DFT results

Crystal & Symmetry & System & Method & Mean density of states in a window of roughly ±0.2 eV centred on E$_F$ [states/eV per atom] \\
\hline
Al$_2$GaNi$_4$Y(10$\bar{1}$0) surface & R$\bar{3}$m, No. 166 & 4.6 Å film & r2SCAN meta-GGA & 0.604 \\